| Crystal | Space group | Case | Theory | Substitution energy [eV] |
|---|---|---|---|---|
| scandium monoselenide (ScSe) | P6₃/mmc | S incorporated on the Se sublattice (site 1 of 2), 1 in 16 | MACE-MPA-0 (machine-learned potential) | -0.67 |
| CuPtBa₂Sb₂ | P6̄m2 | Sn incorporated on the Sb sublattice (next to 3 Pt), 1 in 8 | MACE-MPA-0 (machine-learned potential) | 0.60 |